Relaxed structures from a DFT study of these cases:
- Ge in place of one Ti atom 0.4 Å below the Si/Ti-terminated TiSi(210) surface; axes b < c < a
- Ge in place of one Ti atom 0.8 Å below the Si/Ti-terminated TiSi(210) surface; axes b < c < a
- Ge in place of one Ti atom 3.1 Å below the Si/Ti-terminated TiSi(210) surface; axes b < c < a
- Ge in place of one Ti atom 5.1 Å below the Si/Ti-terminated TiSi(210) surface; axes b < c < a

They can include metastable forms, forms that only their symmetry keeps from distorting, and reference structures, such as a clean host or a free molecule. Many lattices were held, and may come from another functional. Learned potentials proposed many of the starting structures, and made any amorphous part.

A slab (1 Ge, 40 Si and 39 Ti atoms), relaxed in rev-vdW-DF2 with the first 24 atoms held:
80
Lattice="10.9641 0 0 -4.5495 8.8918 0 0 0 24" pbc="T T F"
Si 2.249 3.132 5.5
Si 7.063 4.437 5.5
Si -0.026 7.578 5.5
Si 4.788 8.883 5.5
Ti 0.701 1.08 5.642
Ti 4.493 4.382 5.642
Ti -1.574 5.526 5.642
Ti 2.218 8.828 5.642
Ti 3.853 1.25 6.136
Ti 8.75 2.393 6.136
Ti 1.578 5.696 6.136
Ti 6.475 6.839 6.136
Si 6.18 2.338 6.278
Si 0.03 3.644 6.278
Si 3.905 6.785 6.278
Si -2.245 8.089 6.278
Si -0.157 1.901 7.926
Si 4.657 3.206 7.926
Si -2.432 6.347 7.926
Si 2.382 7.652 7.926
Ti 2.087 3.151 8.068
Ti 6.984 4.295 8.068
Ti -0.188 7.597 8.068
Ti 4.709 8.741 8.068
Ti 1.443 0.03 8.577
Ti 6.353 1.151 8.571
Ti -0.831 4.476 8.578
Ti 4.075 5.598 8.576
Si 3.775 1.109 8.704
Si 8.593 2.408 8.698
Si 1.496 5.559 8.694
Si 6.316 6.854 8.699
Si 8.412 0.68 10.366
Si 2.263 1.975 10.369
Si 6.136 5.125 10.366
Si -0.011 6.431 10.361
Ti -0.31 1.925 10.502
Ti 4.582 3.071 10.493
Ti -2.586 6.37 10.492
Ti 2.316 7.515 10.488
Ti 7.756 3.246 10.971
Ti 1.686 4.386 10.969
Ti 5.473 7.685 10.977
Ti -0.596 8.835 10.998
Si 6.197 1.198 11.134
Si -0.881 4.334 11.144
Si 3.922 5.639 11.148
Si -3.165 8.771 11.143
Si 1.467 8.342 12.749
Si -0.145 0.76 12.766
Si 3.746 3.872 12.765
Si -2.42 5.225 12.755
Ti -0.1 6.304 12.947
Ti 8.236 0.715 12.96
Ti 2.174 1.826 12.963
Ti 5.961 5.154 12.958
Ti 5.376 2.025 13.421
Ti -0.729 3.158 13.439
Ti 3.046 6.454 13.441
Ti -3.008 7.615 13.445
Si 7.656 3.161 13.535
Si 1.527 4.385 13.519
Si 5.351 7.595 13.539
Si -0.719 8.854 13.626
Ti -0.197 0.61 15.284
Ti 3.624 3.943 15.269
Ti -2.444 5.086 15.266
Ti 1.363 8.364 15.263
Si 1.261 2.803 15.35
Si 6.226 3.922 15.417
Si -0.931 7.12 15.379
Si 3.92 8.365 15.442
Ti 7.873 1.906 15.683
Ti 0.681 5.267 15.706
Ti 5.551 6.317 15.666
Ge 2.729 0.806 15.873
Si 5.227 1.899 16.06
Si -0.929 3.171 16.142
Si 2.969 6.292 16.12
Si -3.256 7.48 16.081

A slab (1 Ge, 40 Si and 39 Ti atoms), relaxed in rev-vdW-DF2 with the first 24 atoms held:
80
Lattice="10.9641 0 0 -4.5495 8.8918 0 0 0 24" pbc="T T F"
Si 2.249 3.132 5.5
Si 7.063 4.437 5.5
Si -0.026 7.578 5.5
Si 4.788 8.883 5.5
Ti 0.701 1.08 5.642
Ti 4.493 4.382 5.642
Ti -1.574 5.526 5.642
Ti 2.218 8.828 5.642
Ti 3.853 1.25 6.136
Ti 8.75 2.393 6.136
Ti 1.578 5.696 6.136
Ti 6.475 6.839 6.136
Si 6.18 2.338 6.278
Si 0.03 3.644 6.278
Si 3.905 6.785 6.278
Si -2.245 8.089 6.278
Si -0.157 1.901 7.926
Si 4.657 3.206 7.926
Si -2.432 6.347 7.926
Si 2.382 7.652 7.926
Ti 2.087 3.151 8.068
Ti 6.984 4.295 8.068
Ti -0.188 7.597 8.068
Ti 4.709 8.741 8.068
Ti 1.44 0.027 8.57
Ti 6.352 1.152 8.576
Ti -0.832 4.478 8.57
Ti 4.076 5.599 8.586
Si 3.772 1.113 8.692
Si 8.594 2.408 8.699
Si 1.497 5.557 8.694
Si 6.314 6.851 8.702
Si 8.416 0.674 10.367
Si 2.264 1.978 10.351
Si 6.134 5.118 10.376
Si -0.005 6.427 10.362
Ti -0.31 1.925 10.496
Ti 4.578 3.067 10.506
Ti -2.585 6.369 10.486
Ti 2.326 7.501 10.496
Ti 7.759 3.244 10.978
Ti 1.689 4.382 10.962
Ti 5.472 7.673 10.988
Ti -0.588 8.84 10.968
Si 6.206 1.203 11.143
Si -0.884 4.334 11.126
Si -3.163 8.769 11.128
Si 3.93 5.62 11.185
Si -0.142 0.754 12.746
Si 1.49 8.324 12.74
Si -2.4 5.235 12.752
Ti 2.176 1.807 12.903
Si 3.746 3.87 12.855
Ti -0.089 6.297 12.949
Ti 8.253 0.718 12.967
Ti 5.992 5.155 12.979
Ti -0.737 3.155 13.403
Ti -2.984 7.628 13.436
Ti 5.404 2.002 13.463
Si 7.671 3.175 13.543
Si 1.497 4.394 13.506
Ti 3.07 6.437 13.498
Si -0.713 8.836 13.533
Si 5.384 7.582 13.557
Ti 1.389 8.376 15.233
Ti -0.169 0.667 15.257
Si 1.282 2.787 15.283
Ti -2.385 5.142 15.261
Si -0.916 7.256 15.441
Si 3.973 8.39 15.423
Si 6.366 3.937 15.491
Ge 3.821 4.107 15.529
Ti 3.075 1.018 15.656
Ti 7.964 1.926 15.691
Ti 0.705 5.343 15.677
Ti 5.662 6.371 15.729
Si -0.866 3.234 16.111
Si -3.139 7.717 16.11
Si 5.464 1.768 16.191
Si 2.992 6.445 16.286

A slab (1 Ge, 40 Si and 39 Ti atoms), relaxed in rev-vdW-DF2 with the first 24 atoms held:
80
Lattice="10.9641 0 0 -4.5495 8.8918 0 0 0 24" pbc="T T F"
Si 2.249 3.132 5.5
Si 7.063 4.437 5.5
Si -0.026 7.578 5.5
Si 4.788 8.883 5.5
Ti 0.701 1.08 5.642
Ti 4.493 4.382 5.642
Ti -1.574 5.526 5.642
Ti 2.218 8.828 5.642
Ti 3.853 1.25 6.136
Ti 8.75 2.393 6.136
Ti 1.578 5.696 6.136
Ti 6.475 6.839 6.136
Si 6.18 2.338 6.278
Si 0.03 3.644 6.278
Si 3.905 6.785 6.278
Si -2.245 8.089 6.278
Si -0.157 1.901 7.926
Si 4.657 3.206 7.926
Si -2.432 6.347 7.926
Si 2.382 7.652 7.926
Ti 2.087 3.151 8.068
Ti 6.984 4.295 8.068
Ti -0.188 7.597 8.068
Ti 4.709 8.741 8.068
Ti 1.442 0.033 8.58
Ti 6.345 1.146 8.573
Ti -0.837 4.469 8.583
Ti 4.077 5.598 8.576
Si 3.769 1.113 8.689
Si 8.59 2.382 8.715
Si 1.492 5.56 8.697
Si 6.32 6.851 8.688
Si 2.275 1.988 10.369
Si 6.136 5.121 10.363
Si -0.017 6.431 10.37
Si 8.44 0.694 10.469
Ti -0.297 1.934 10.484
Ti 4.591 3.063 10.491
Ti -2.59 6.379 10.504
Ti 2.304 7.511 10.47
Ti 5.525 7.681 10.941
Ti 7.755 3.263 10.988
Ti 1.692 4.398 10.976
Ti -0.579 8.85 10.963
Si 3.927 5.658 11.142
Si 6.224 1.211 11.159
Si -0.879 4.329 11.151
Si -3.141 8.799 11.153
Si -0.204 0.776 12.729
Si 1.465 8.332 12.746
Si 3.762 3.884 12.762
Si -2.421 5.231 12.774
Ti 2.196 1.824 12.967
Ti 5.983 5.157 12.959
Ti -0.089 6.274 12.969
Ti 3.067 6.461 13.434
Ti -2.992 7.625 13.442
Ti 5.37 2.01 13.467
Ti -0.7 3.207 13.465
Si 1.553 4.364 13.548
Si 5.413 7.564 13.517
Si -0.72 8.805 13.547
Si 7.674 3.144 13.57
Ge 8.08 0.21 14.061
Ti -0.273 0.63 15.296
Ti 3.596 3.959 15.277
Ti -2.472 5.112 15.28
Ti 1.325 8.383 15.345
Si 1.304 2.736 15.442
Si 6.179 3.981 15.442
Si -0.953 7.192 15.444
Ti 2.955 0.851 15.688
Ti 0.674 5.279 15.697
Ti 5.57 6.458 15.721
Ti 7.858 1.953 15.837
Si 5.221 1.905 16.135
Si -0.925 3.23 16.125
Si 2.959 6.328 16.114
Si -3.19 7.666 16.102
Si 3.98 8.448 16.482

A slab (1 Ge, 40 Si and 39 Ti atoms), relaxed in rev-vdW-DF2 with the first 24 atoms held:
80
Lattice="10.9641 0 0 -4.5495 8.8918 0 0 0 24" pbc="T T F"
Si 2.249 3.132 5.5
Si 7.063 4.437 5.5
Si -0.026 7.578 5.5
Si 4.788 8.883 5.5
Ti 0.701 1.08 5.642
Ti 4.493 4.382 5.642
Ti -1.574 5.526 5.642
Ti 2.218 8.828 5.642
Ti 3.853 1.25 6.136
Ti 8.75 2.393 6.136
Ti 1.578 5.696 6.136
Ti 6.475 6.839 6.136
Si 6.18 2.338 6.278
Si 0.03 3.644 6.278
Si 3.905 6.785 6.278
Si -2.245 8.089 6.278
Si -0.157 1.901 7.926
Si 4.657 3.206 7.926
Si -2.432 6.347 7.926
Si 2.382 7.652 7.926
Ti 2.087 3.151 8.068
Ti 6.984 4.295 8.068
Ti -0.188 7.597 8.068
Ti 4.709 8.741 8.068
Ti 1.47 0.036 8.571
Ti 6.34 1.165 8.573
Ti -0.83 4.48 8.58
Ti 4.065 5.584 8.564
Si 3.776 1.118 8.706
Si 8.588 2.442 8.675
Si 1.495 5.556 8.704
Si 6.343 6.856 8.708
Si 8.287 0.802 10.323
Si 2.258 1.955 10.379
Si 6.127 5.105 10.367
Si -0.008 6.417 10.376
Ti -0.331 1.901 10.507
Ti 4.565 3.073 10.491
Ti -2.57 6.361 10.485
Ti 2.3 7.518 10.496
Ge 5.217 7.86 10.84
Ti 7.724 3.254 10.968
Ti 1.67 4.364 10.988
Ti -0.584 8.832 10.985
Si 6.145 1.217 11.165
Si -0.898 4.316 11.153
Si 3.915 5.63 11.183
Si -3.18 8.756 11.158
Si -0.12 0.806 12.81
Si 3.737 3.857 12.775
Si -2.428 5.239 12.767
Si 1.497 8.31 12.774
Ti 8.249 0.713 12.957
Ti 2.208 1.804 12.995
Ti 5.948 5.131 12.987
Ti -0.077 6.256 12.973
Ti 5.346 1.999 13.466
Ti -0.732 3.168 13.464
Si 7.643 3.155 13.546
Ti 3.065 6.421 13.499
Ti -2.969 7.614 13.499
Si 1.545 4.333 13.565
Si 5.36 7.605 13.553
Si -0.705 8.786 13.559
Ti -0.179 0.641 15.308
Ti 3.627 3.926 15.286
Ti -2.454 5.083 15.277
Ti 1.352 8.359 15.287
Si 1.343 2.736 15.484
Si 6.212 3.918 15.455
Si -0.935 7.172 15.464
Si 3.938 8.363 15.461
Ti 2.974 0.824 15.702
Ti 7.905 1.908 15.691
Ti 0.706 5.277 15.721
Ti 5.626 6.352 15.717
Si 5.277 1.836 16.13
Si -0.903 3.192 16.133
Si -3.179 7.634 16.148
Si 3 6.284 16.161
